First-principles data

DFT-r2SCAN gives antipolar orthorhombic (Pbca) HfO2 with Sn on 3.12% of cation sites and uncompensated O vacancies on 1.56% of O sites (fully relaxed, single Hf31SnO63 SQS) (remark: not checked against measurements) a computed Eg (counting any defect levels) of 3.10 eV.
r²SCAN+rVV10 gives GaN (wurtzite), B content 2.08% of cation sites (fully relaxed, single Ga47BN48 SQS) (remark: the same calculation in HSE06 missed its lab check) a computed Eg (counting any defect levels) of 2.42 eV.